Within r2SCAN+rVV10, Cs2NaPuBr6 (Fm-3m) is found to have a total magnetic moment per atom of 0.0 μB/atom.

Within DFT-r2SCAN, Ti4MnRh (P4/mmm) is found to have a total magnetic moment per atom of 0.0 μB/atom.